Computed values

r2SCAN+D3(BJ)-ATM run on Sr2Ti3O8 (strontium titanium oxide) (space group C2/m, #12), In(Ti) center (site 2 of 2), substituted fraction x = 1/6 (remark: doubtful: it includes the strain energy of another functional's geometry) finished: substitution energy = 7.12 eV